Simulation summary

reaction 2 RuCl4(g) + 11 AlH(CH3)2(g) → Ru2Al3(s) + 8 AlH(CH3)Cl(g) + 3/2 H2(g) + 14 CH3(g)
functional: r2SCAN+rVV10//rev-vdW-DF2
remark: this method missed its lab check, putting depositions too far uphill
ΔE_rxn (electronic): 4.25 eV
reaction Gibbs energy at 200 °C with all gaseous species at partial pressures of 1 bar: -3.07 eV
reaction Gibbs energy at 300 °C with all gaseous species at partial pressures of 1 bar: -4.38 eV
reaction Gibbs energy at 400 °C with all gaseous species at partial pressures of 1 bar: -5.66 eV

amorphous In-Ga oxide (In:Ga = 1:2), O atom (bonded to 1 In and 3 Ga; 2.41 Å from the defect) at interstitial H (charge +1; as a hydroxyl; nearest metals Ga at 2.4 Å, Ga at 2.5 Å, In at 2.5 Å, Ga at 2.6 Å and In at 2.8 Å)
functional: r²SCAN
remark: such values missed their lab check; a learned potential made the glass
electric quadrupole coupling constant C_Q of the O-17 nucleus: 2.66 MHz
η (EFG): 0.14

amorphous In-Ga-Zn oxide (In:Ga:Zn = 1:3:6), hydroxyl's O at interstitial H (charge +1)
functional: HSE06 ΔSCF on r2SCAN geometries
remark: a learned potential made the glass; without the cell's charged background, about 0.2 eV higher per unit of positive charge; some sites aren't minima in HSE06; some sites include a lasting rearrangement of the glass
O 1s XPS binding energy shift from the oxygen average of the defect-free film, mean of the 6 sites coordinated to 1 In and 2 Zn: 1.19 eV
ΔEB(O 1s) relative to the O average in the defect-free film (mean of the 8 sites coordinated to 3 Zn): 1.60 eV

Cl-terminated (-111) surface of monoclinic HfO2 with 9.2 Cl atoms per nm², reaction Hf(acnac)2* + 2 Cl* → Hf vacancy + HfCl2(acnac)2(g) (acnac = 4-iminopent-2-en-2-olate) at a top Hf atom (originally bonded to 4 O and 3 Cl), cell area 1.31 nm²
functional: RPBE//r2SCAN+rVV10
remark: not checked against measurements; includes the strain of a crowded layer; may include a rearrangement of the surface
energy change on desorption of the etch product: -1.49 eV

the reaction C2* → 2 C* on Al/Cu-terminated θ-CuAl2(101)
functional: harmonic transition-state theory on rev-vdW-DF2
remark: this method missed its lab check on barriers; the surface itself rearranges
log10 k_fwd (s⁻¹) at 200 °C: -3.0
log10 k_fwd (s⁻¹) at 300 °C: -0.2
log10 k_fwd (s⁻¹) at 400 °C: 1.7
log10(k_rev/s⁻¹) at 300 °C, per site at unit coverages: 1.6

gaseous BMe2(SiMe3), name: dimethyl(trimethylsilyl)borane
functional: PBE0-D3(BJ)//ωB97X-D3(BJ)
remark: not checked against measurements; more diffuse functions might bind the anion more; the ion is at best metastable
EA (adiabatic): 0.01 eV
anion vertical detachment energy: 0.33 eV

gallium nitride, interstitial beryllium paired with a substitutional boron impurity at the gallium site, charge +1, spin 1/2, about Cs symmetry, nucleus: Ga with 4 N at 1.93 to 2.08 Å, 2.5 Å from the atom with the most spin, mean of 2 alike
functional: DD-PBE0 on HSE06 geometries
remark: this charge is never the stable one
nuclear quadrupole coupling constant (NQCC) of gallium-69: 30.4 MHz
integrated spin magnetization in the atom's Voronoi volume: 0.037 electrons

gaseous Co(acac)(C2H4), name: (acetylacetonato)(ethylene)cobalt
functional: G0W0@ωB97X-D3(BJ)//ωB97X-D3(BJ)
remark: not checked against measurements
binding energy of occupied level 1, counted from the highest, with levels of like energy grouped: 7.5 eV
binding energy of occupied level 2, counted from the highest, with levels of like energy grouped: 7.8 eV
binding energy of occupied level 3, counted from the highest, with levels of like energy grouped: 7.9 eV
binding energy of occupied level 4, counted from the highest, with levels of like energy grouped: 8.3 eV
binding energy of occupied level 5, counted from the highest, with levels of like energy grouped: 8.4 eV
binding energy of occupied level 6, counted from the highest, with levels of like energy grouped: 8.4 eV